DFT results

- Ni2Pd (space group #10): EAM (force field) arithmetic mean of the Voigt and Reuss shear moduli 37.88 GPa, VRH Young's modulus 104.7 GPa, ν_H 0.382, polycrystalline longitudinal elastic wave velocity v_l 4.455 km s⁻¹, polycrystalline shear wave velocity 1.950 km s⁻¹, Debye temperature from elastic wave velocities 283.0 K
- Ni2AgSn4 (space group #166): PET-OMat-S (machine-learned potential) arithmetic mean of the Voigt and Reuss shear moduli 31.78 GPa, VRH Young's modulus 83.41 GPa, C11 114.8 GPa, C12 55.80 GPa, C13 49.47 GPa, C33 128.1 GPa
- SrMgGa4 (space group #191): PET-OMAD-S (machine-learned potential) arithmetic mean of the Voigt and Reuss shear moduli 25.31 GPa, VRH Young's modulus 63.69 GPa, C11 78.95 GPa, C12 40.58 GPa, C13 20.55 GPa, C33 76.66 GPa
- CaPb2Te3 (space group #164), at the lattice parameters of SrPb2Te3: GGA-PBEsol arithmetic mean of the Voigt and Reuss shear moduli 22.35 GPa, VRH Young's modulus 55.33 GPa, C11 62.68 GPa, C12 16.53 GPa, C13 25.63 GPa
- Ca2PdAu3Cd2 (space group #156), at the lattice parameters of Ca2PdAu3In2: MACE-MPA-0 (machine-learned potential) arithmetic mean of the Voigt and Reuss shear moduli 20.50 GPa, VRH Young's modulus 54.80 GPa, C11 92.03 GPa, C12 56.49 GPa, C13 34.46 GPa, C33 77.01 GPa
- K3Ca2F7 (space group #139): PET-MAD-S 1.6 (machine-learned potential) arithmetic mean of the Voigt and Reuss shear moduli 25.02 GPa, VRH Young's modulus 63.71 GPa, C11 112.4 GPa, C12 12.74 GPa, C13 17.42 GPa, C33 101.5 GPa
- Ge3Sn2Se2Te3 (space group #12): PET-OMat-S (machine-learned potential) arithmetic mean of the Voigt and Reuss shear moduli 22.93 GPa, VRH Young's modulus 57.92 GPa, ν_H 0.263, polycrystalline longitudinal elastic wave velocity v_l 3.451 km s⁻¹, polycrystalline shear wave velocity 1.957 km s⁻¹, Debye temperature from elastic wave velocities 214.3 K
- MnPd2Ga (space group #225): MACE-MPA-0 (machine-learned potential) arithmetic mean of the Voigt and Reuss shear moduli 22.87 GPa, VRH Young's modulus 65.34 GPa, C11 153.2 GPa, C12 152.0 GPa, C44 73.54 GPa, ν_H 0.428
- Cd2Zn2Se3Te (space group #156): PET-MAD-S 1.6 (machine-learned potential) arithmetic mean of the Voigt and Reuss shear moduli 18.83 GPa, VRH Young's modulus 50.05 GPa, C11 71.95 GPa, C12 35.56 GPa, C13 32.47 GPa, C33 97.98 GPa
- In3Al5As3Sb5 (space group #160): PET-OMat-S (machine-learned potential) arithmetic mean of the Voigt and Reuss shear moduli 24.98 GPa, VRH Young's modulus 63.78 GPa, C11 82.80 GPa, C12 30.56 GPa, C13 26.52 GPa, C33 95.63 GPa
- CuAgGa2Se4 (space group #1): PET-OMAD-S (machine-learned potential) arithmetic mean of the Voigt and Reuss shear moduli 18.91 GPa, VRH Young's modulus 51.27 GPa, highest Γ-point phonon frequency of the simulation cell 279.9 cm-1, energy relative to the ordered I-4 structure 45.98 meV per atom, ν_H 0.356, polycrystalline longitudinal elastic wave velocity v_l 3.872 km s⁻¹
- Li2HgSiS2Se2 (space group #42): SevenNet-0+D3(BJ) (machine-learned potential) arithmetic mean of the Voigt and Reuss shear moduli 13.11 GPa, VRH Young's modulus 35.09 GPa, ν_H 0.338, polycrystalline longitudinal elastic wave velocity v_l 3.471 km s⁻¹, polycrystalline shear wave velocity 1.715 km s⁻¹, Debye temperature from elastic wave velocities 205.7 K